{"compound": "HfZrO4 (hafnium zirconate)", "space_group": "Cmmm", "system": "titanium in an interstitial position", "method": "DFT-HSE06", "remark": "a lower state may be missing; this method missed its lab check", "q_max (stable charge states) [e]": 4}